- GaN(10-10), with one OH on each top Ga and one H on each top N, recoil ejection of OH from the surface, kick along the outward normal to the group OH as a whole, which has 1 O-Ga bond to the surface and whose O lies 0.48 Å below the highest atom, 0.99 nm² cell at 0 K: r²SCAN molecular dynamics (remark: not checked against measurements; the threshold for a recoil of one of its atoms alone could be quite different) threshold recoil energy 5.12 eV, ratio of the threshold recoil energy to the frozen-atom removal energy 1.04
- hydrogen-modified monolayer MoS₂ with 1.4 H per nm², recoil ejection of H from the surface, primary knock-on atom H in the topmost position, 1 H–S bond to the slab, directed along the normal toward vacuum, 1.40 nm² cell, 0 K: r²SCAN molecular dynamics (remark: not checked against measurements) threshold recoil energy 1.19 eV, ratio of the threshold recoil energy to the frozen-atom removal energy 1.04
- monoclinic HfO₂(1̄11) after fluorination to a coverage of 18.3 F/nm², recoil ejection of HfF5 from the surface, outward-normal kick to the whole HfF₅ group incl. shared ligands, 3 Hf-O and 7 F-Hf bonds to the surface, Hf 1.78 Å below the highest atom, 1.31 nm² cell, 0 K: r²SCAN molecular dynamics (remark: not checked against measurements; may be off, as the trajectory didn't conserve energy well; the threshold for a recoil of one of its atoms alone could be quite different) threshold recoil energy (at which the Hf leaves as HfF4) 11.2 eV
- silicon (100) (clean p(2×2) asymmetric-dimer starting surface, HBr uptake 6.8 nm⁻²), recoil ejection of H from the surface, H coordinated to 1 Si of the surface, topmost atom 1.61 Å higher, H kicked straight out along the normal, lateral cell area 1.18 nm², 0 K: r²SCAN molecular dynamics (remark: this method missed its lab check on differences between elements' cohesive energies) threshold recoil energy 3.95 eV, ratio of the threshold recoil energy to the frozen-atom removal energy 1.09